First-principles data

r2SCAN meta-GGA gives tetragonal Ir₂MnSi (I4/mmm) a volume that the moments add of 5.05 % and a magnetic deformation of 2.96 %.